{"formula": "rhombohedral Ca₄MgTe₅", "sg": "R3̄m, no. 166", "xc": "HSE06", "calculated electronic band gap [eV]": 2.31}